{"formula": "W4S5Se3", "sg": "P1", "case": "neutral S-on-Se antisite (site 3 of 3), 24-atom cell, from the pure elements", "xc": "r2SCAN+rVV10", "remark": "doubtful: it includes the strain energy of another functional's geometry", "ΔE_f [eV]": -0.61}
{"formula": "ZnSiN2", "sg": "P3m1", "case": "neutral N vacancy (next to 3 Si and 1 Zn), 36-atom cell, from the pure elements", "xc": "PET-OMat-S+D3(BJ) (machine-learned potential)", "ΔE_f [eV]": 4.58}
{"formula": "In₂Zn₂CdO₆", "sg": "R3m", "case": "neutral antisite In on the Cd sublattice (In_Cd), 44-atom supercell, referenced to the pure elements", "xc": "PBE", "ΔE_f [eV]": -0.85}
{"formula": "VFe₂N₃", "sg": "P3m1", "case": "neutral C interstitial (Cᵢ), 24-atom supercell, referenced to the pure elements", "xc": "PBEsol", "remark": "doubtful", "ΔE_f [eV]": 2.82}
{"formula": "Cd₅MgS₃Se₃", "sg": "Pm", "case": "neutral Se self-interstitial (Seᵢ), 24-atom supercell, referenced to the pure elements", "xc": "PET-OMat-S (machine-learned potential)", "ΔE_f [eV]": 1.69}
{"formula": "Si₂GeN₄", "sg": "P2₁/m", "case": "neutral missing Si atom (V_Si) (site 2 of 2), 28-atom supercell, referenced to the pure elements", "xc": "PET-OMat-S (machine-learned potential)", "ΔE_f [eV]": 11.28}
{"formula": "TiN", "sg": "I4/mmm", "case": "neutral N vacancy, under +0.75% of biaxial strain in the (001) plane, 54-atom cell, Ti-rich", "xc": "r2SCAN", "remark": "doubtful", "ΔE_f [eV]": -0.79}
{"formula": "CoMgGeO₄", "sg": "Imma", "case": "neutral antisite Mg on the Co sublattice (Mg_Co), 28-atom supercell, referenced to the pure elements", "xc": "PBEsol", "ΔE_f [eV]": -4.52}
{"formula": "GeSi₂", "sg": "C2/m", "case": "neutral missing Ge atom (V_Ge), -3% equibiaxial strain in (001) ∥ cubic {311}, supercell size: 36 atoms, μ at the Ge-rich limit", "xc": "LDA", "ΔE_f [eV]": 3.11}
{"formula": "Sc3InN4", "sg": "Pm-3m", "case": "neutral Sc vacancy, 32-atom cell, from the pure elements", "xc": "PBE", "remark": "doubtful", "ΔE_f [eV]": 8.65}
{"formula": "Si₂GeSn", "sg": "P6̄m2", "case": "neutral missing Sn atom (V_Sn), 32-atom supercell, referenced to the pure elements", "xc": "PBE", "remark": "doubtful: it includes the strain energy of another functional's geometry", "ΔE_f [eV]": 0.75}
{"formula": "WTaS₄", "sg": "P3̄m1", "case": "neutral missing W atom (V_W), 36-atom supercell, referenced to the pure elements", "xc": "MACE-MPA-0 (machine-learned potential)", "remark": "doubtful: it includes the strain energy of another functional's geometry", "ΔE_f [eV]": 4.76}